DFT results

We ran TPSS on KLiO in #129 and found that its effective mass of electrons is 0.50 m_0.

We ran PBEsol on SnGe$_{4}$Pb$_{7}$ in #156 and found that its atomic volume is 27 Å³ per atom.

We ran PBEsol on Sc$_{2}$HfCdC in #123 and found that its resistivity–mean free path product in the basal plane is 32.79 10⁻¹⁶ Ω m², its ρλ product along [001] is 32.99 10⁻¹⁶ Ω m², its Poisson's ratio (Voigt–Reuss–Hill average) is 0.204, its longitudinal sound velocity v$_{l}$ (polycrystalline) is 5.675 km s⁻¹, its polycrystalline transverse sound velocity is 3.461 km s⁻¹ and its Debye temperature from elastic wave velocities is 434.0 K.

We ran PET-OMat-S (machine-learned potential) on Ba$_{2}$Ga$_{3}$Si in #191 and found that its atomic volume is 28 Å³ per atom.

When Cd$_{2}$HgZnS$_{4}$ in #160 (uniaxial [1$\bar{1}$00] strain of +3%, laterally clamped) is calculated with GW (G0W0@r2SCAN), the theoretical band gap E$_{g}$ is 1.4 eV.

When Nb$_{2}$Mo$_{2}$SSe$_{7}$ in #156 is calculated with rMS-RPBEl (remark: doubtful: it includes the strain energy of another functional's geometry), the enthalpy of formation is -0.7 eV atom⁻¹.

We ran LDA on Ca$_{2}$ZnSn in #123 and found that its DOS within ~0.2 eV of E$_{F}$ is 0.347 states/eV per atom and its mean carrier speed at the Fermi energy is 7.363 10⁵ m/s.

When CaSiTeO$_{6}$ in #188 (+1.5% strain applied along the [0001] axis) is calculated with PBEsol, the theoretical band gap E$_{g}$ is 3.4 eV.

When CaAgSCl in #160 is calculated with r2SCAN+rVV10, the density ρ is 3.759 g/cm^3, the mean nearest-neighbour (NN) spacing is 2.665 angstrom, the cell length a is 4.069 angstrom, the c-axis length is 19.92 angstrom and the average Ag-site bond length (3 nearest neighbors) is 2.534 angstrom.

When WTaRu$_{6}$ in #187 is calculated with GAM, the atomic volume is 14 Å³ per atom.

We ran HSE06 on Li2SrS2 in P-3m1 (on the lattice of Li2SrSe2) and found that its theoretical smallest valence-to-conduction band gap at the same k-point is 4.275 eV.

We ran r2SCAN on HgCdC$_{4}$N$_{4}$S$_{4}$ in #82 (remark: doubtful: two programs disagree under PBEsol) and found that its atomic volume is 20 Å³ per atom.

When CuZn2Al6 in P-62m is calculated with MACE-MPA-0 (machine-learned potential), the elastic stiffness coefficient c$_{44}$ is 18.15 GPa, the Poisson's ratio (Voigt–Reuss–Hill average) is 0.401, the longitudinal sound velocity v$_{l}$ (polycrystalline) is 3.638 km s⁻¹, the polycrystalline transverse sound velocity is 1.476 km s⁻¹ and the Debye temperature from elastic wave velocities is 199.0 K.

When RbKLi$_{2}$Se$_{2}$ in #99 ((110) in-plane biaxial strain of +1.5%) is calculated with r2SCAN (remark: without LO-TO splitting), the top zone-centre optical mode is 360 cm-1.

We ran DD-RSH-CAM on LuScS$_{2}$BrCl in #25 and found that its theoretical smallest valence-to-conduction band gap at the same k-point is 4.255 eV.

When LaRhH6 in R-3m is calculated with PET-OMAD-S (machine-learned potential) (remark: doubtful: it relaxed to a cell whose proportions differ from the given one's by over 8%), the elastic stiffness coefficient c$_{44}$ is 35.99 GPa, the Poisson's ratio (Voigt–Reuss–Hill average) is 0.353, the longitudinal sound velocity v$_{l}$ (polycrystalline) is 5.930 km s⁻¹, the polycrystalline transverse sound velocity is 2.827 km s⁻¹ and the Debye temperature from elastic wave velocities is 450.0 K.